Calculated properties

Ag6AsPS6 (R3) by DFT (PBEsol) => harmonic mean of the directional hole effective masses 0.515 m₀